crystal	system	functional	remark	lg(k$_{fwd}$/s⁻¹) at 200 °C	lg(k$_{fwd}$/s⁻¹) at 300 °C	lg(k$_{fwd}$/s⁻¹) at 400 °C
the reaction Rh(CH2CHCHCH2)(Cp)* → Rh(CH2CHCCH2)(Cp)* + H* on Rh(111) precovered with 7.6 CO per nm²	1.57 nm² cell	harmonic transition-state theory on r2SCAN+rVV10//rev-vdW-DF2	the same calculation in rev-vdW-DF2 missed its lab check on clean surfaces' barriers; an adsorbate's ring lies on the surface, and has nearly left its metal; the slab's lower magnetic state isn't used; may be too fast, as any rise to the separated fragments isn't counted	1.3	3.3	4.8